Calculated properties

Within SevenNet-0 (machine-learned potential), a neutral Ca vacancy in CaHg2 [P6/mmm] (36-atom cell, Hg-rich) is found to have an E_f of 0.17 eV.
Within r²SCAN, CsLiCuAgBr4 [C2] (remark: doubtful: two programs disagree under PBEsol) is found to have a mean atomic volume of 32.5 Å³/atom.